* La<sub>3</sub>Y<sub>3</sub>Bi<sub>3</sub>Te<sub>2</sub>Se [Cm], at p = 4 GPa: vdW-DF-cx density of states within about 0.4 eV of the Fermi energy 0.438 states/eV per atom
* BaSr2Cu6Ga3 [C2/m]: r2SCAN meta-GGA (remark: doubtful) density of states within about 0.4 eV of the Fermi energy 0.515 states/eV per atom
* Ti<sub>3</sub>TaNb<sub>2</sub>Mn<sub>3</sub>Ru<sub>3</sub> [Cmm2]: AM05 density of states within about 0.4 eV of the Fermi energy 0.385 states/eV per atom
* Rh<sub>4</sub>Ni [C2/m]: HSE06 hybrid DFT density of states within about 0.4 eV of the Fermi energy 0.765 states/eV per atom, spin polarisation near the Fermi level 2.21 %, largest atomic spin magnetic moment 1.297 μ_B
* Ba3InO5 [I4/mcm]: rev-vdW-DF2 density of states within about 0.4 eV of the Fermi energy 1.098 states/eV per atom
* HfZrNb<sub>2</sub>V<sub>4</sub>Ge<sub>4</sub> [I4mm]: vdW-DF2 density of states within about 0.4 eV of the Fermi energy 0.509 states/eV per atom
* Ba<sub>3</sub>AlO<sub>5</sub> [I4/mcm]: SCAN density of states within about 0.4 eV of the Fermi energy 0.786 states/eV per atom
* Gd2Co2Si3Ge3 [C2]: PBEsol+U density of states within about 0.4 eV of the Fermi energy 0.319 states/eV per atom, spin polarisation near the Fermi level 2.33 %, largest atomic spin magnetic moment 6.895 μ_B
* Ta8Ni3C [P422]: OFR2 density of states within about 0.4 eV of the Fermi energy 0.774 states/eV per atom
* MgMnPt<sub>2</sub> [Pmmm], at p = 3 GPa: PBEsol+SOC density of states within about 0.4 eV of the Fermi energy 0.389 states/eV per atom, largest atomic spin magnetic moment 3.783 μ_B, maximum on-site orbital magnetic moment (absolute value) 0.030 μ_B
* Cu<sub>3</sub>Sn [Pm-3m]: vdW-DF2 density of states within about 0.4 eV of the Fermi energy 0.342 states/eV per atom
* Nb3CuAu2Zn6 [Cmmm], -3.6% uniaxial strain along [010]: r2SCAN meta-GGA density of states within about 0.4 eV of the Fermi energy 0.385 states/eV per atom, tension-positive uniaxial stress -2.988 GPa
* MnCuFe<sub>2</sub>Pt<sub>2</sub>Ni<sub>6</sub> [I4mm]: r2SCAN meta-GGA density of states within about 0.4 eV of the Fermi energy 0.810 states/eV per atom, spin polarisation near the Fermi level -57.33 %, arithmetic mean of the Voigt and Reuss shear moduli 52.03 GPa, VRH-averaged elastic modulus E 142.7 GPa, ω<sub>max</sub>(Γ) of the simulation cell 279.6 cm⁻¹, largest atomic spin magnetic moment 3.771 μ_B
* MgMoSe4 [P2/c]: TM density of states within about 0.4 eV of the Fermi energy 0.416 states/eV per atom
* Sc<sub>8</sub>Zr<sub>2</sub>ZnHg [I4/mmm]: LDA (VWN) density of states within about 0.4 eV of the Fermi energy 1.440 states/eV per atom
* ordered PbSe<sub>1.5</sub>S<sub>0.5</sub> [R-3m]: DFT (PBEsol) density of states within about 0.4 eV of the Fermi energy 0.624 states/eV per atom, ω<sub>max</sub>(Γ) of the simulation cell 234.4 cm⁻¹, excess enthalpy over a mechanical mixture of Fd-3m PbS<sub>2</sub> and Fd-3m PbSe<sub>2</sub> 2.873 meV/atom
* Fe<sub>2</sub>InPb [Imm2]: HSE06 hybrid DFT density of states within about 0.4 eV of the Fermi energy 0.317 states/eV per atom, spin polarisation near the Fermi level -1.33 %, largest atomic spin magnetic moment 3.015 μ_B, excess enthalpy over a mechanical mixture of P6/mmm FeIn and P6/mmm FePb -23.89 meV/atom
* inverse spinel Fe<sub>3</sub>O<sub>4</sub>: HSE06 hybrid DFT density of states within about 0.4 eV of the Fermi energy 0.227 states/eV per atom, spin polarisation near the Fermi level -100 %, largest atomic spin magnetic moment 4.016 μ_B [expt.: ordered moment = 3.7 μB (powder, for Fe, 298 K, B (octahedral) site, room temperature uncertain)]
* Hf3TaS6Se2 [C2/m]: r²SCAN+rVV10 density of states within about 0.4 eV of the Fermi energy 0.339 states/eV per atom
* Ta<sub>2</sub>V [P4/nmm]: LAK density of states within about 0.4 eV of the Fermi energy 1.316 states/eV per atom
* Sc6In3PN2 [C2/m]: rev-vdW-DF2 density of states within about 0.4 eV of the Fermi energy 0.466 states/eV per atom
* Ta<sub>2</sub>VCu [P4<sub>2</sub>/mmc]: optB88-vdW density of states within about 0.4 eV of the Fermi energy 1.207 states/eV per atom, spin polarisation near the Fermi level 4.72 %, largest atomic spin magnetic moment 0.482 μ_B
* ZrSe [Cmcm]: HSE06 hybrid DFT density of states within about 0.4 eV of the Fermi energy 0.271 states/eV per atom
* SiTe<sub>2</sub> [Fd-3m]: r2SCAN meta-GGA (remark: doubtful) density of states within about 0.4 eV of the Fermi energy 0.513 states/eV per atom
* MnIn<sub>2</sub> [P4/mmm]: DFT (PBEsol) density of states within about 0.4 eV of the Fermi energy 0.640 states/eV per atom, spin polarisation near the Fermi level -21.23 %, ω<sub>max</sub>(Γ) of the simulation cell 253.0 cm⁻¹, largest atomic spin magnetic moment 2.365 μ_B
* Zr<sub>4</sub>C<sub>3</sub>O [Pm-3m]: DFT (PBEsol) density of states within about 0.4 eV of the Fermi energy 0.270 states/eV per atom, arithmetic mean of the Voigt and Reuss shear moduli 170.7 GPa, VRH-averaged elastic modulus E 413.8 GPa, ω<sub>max</sub>(Γ) of the simulation cell 529.3 cm⁻¹, ν<sub>H</sub> 0.212, longitudinal wave velocity of the polycrystalline aggregate 8.198 km s⁻¹
* Ta<sub>8</sub>Co<sub>3</sub>C [P422]: DFT (PBEsol) density of states within about 0.4 eV of the Fermi energy 0.831 states/eV per atom, arithmetic mean of the Voigt and Reuss shear moduli 105.7 GPa, VRH-averaged elastic modulus E 277.9 GPa, C<sub>11</sub> 394.4 GPa, C<sub>12</sub> 204.0 GPa, C<sub>13</sub> 161.0 GPa
* Li<sub>3</sub>Ag<sub>2</sub>HgAt<sub>6</sub> [P31m], lattice parameters set to Li<sub>3</sub>Ag<sub>2</sub>AuAt<sub>6</sub> values: r2SCAN meta-GGA density of states within about 0.4 eV of the Fermi energy 0.228 states/eV per atom
* NbW<sub>3</sub>S<sub>8</sub> [R-3m]: GFN1-xTB (tight binding) density of states within about 0.4 eV of the Fermi energy 0.463 states/eV per atom, arithmetic mean of the Voigt and Reuss shear moduli 28.02 GPa, VRH-averaged elastic modulus E 71.44 GPa, C<sub>11</sub> 141.9 GPa, C<sub>12</sub> 15.36 GPa, C<sub>13</sub> 18.49 GPa
* Sr<sub>2</sub>LaAl<sub>9</sub> [R-3m], lattice parameters set to Ca<sub>2</sub>LaAl<sub>9</sub> values: SCAN density of states within about 0.4 eV of the Fermi energy 0.422 states/eV per atom
* Ba<sub>2</sub>Sc<sub>2</sub>AsP [Imma]: DFT (PBEsol) density of states within about 0.4 eV of the Fermi energy 1.060 states/eV per atom
* Sn5GeSi3C3 [P31m]: HSE06 hybrid DFT density of states within about 0.4 eV of the Fermi energy 0.142 states/eV per atom, excess enthalpy over a mechanical mixture of P3m1 Ge<sub>2</sub>SiC and P3m1 Sn<sub>2</sub>SiC 67.58 meV/atom